Calculated properties

formula  space group  case  theory  result
InMn₃C  Pm3̄m  -  DFT (r2SCAN)  Mn–C nearest-neighbor distance 2.04 Å; Mn–In nearest-neighbor distance 2.89 Å
chalcopyrite silver gallium diselenide  -  Ag–Ga exchange defect, charge: 0  DFT (r2SCAN)  formation energy of a close antisite pair 1.53 eV
ZnAl2Se4  I-4  Zn vacancy  r2SCAN with HSE06 band edges  ZPL of the conduction-band-to-defect transition (initial charge state -1) 1.81 eV; relaxation energy for electron capture in charge state -1 0.37 eV; mean phonon energy of the q → q − 1 electron-capture transition with q = -1 35 meV; Huang–Rhys factor (lower bound) for electron capture in the -1 charge state 10.7; classical barrier for electron capture by multiphonon emission at a center of charge -1 1.40 eV; emission peak energy for radiative electron capture in charge state -1 1.44 eV
Th₂N₂Te  I4/mmm  (001) surface plane, terminated by a half layer of Te over Th  DFT (r2SCAN)  surface energy σ 0.71 J m⁻²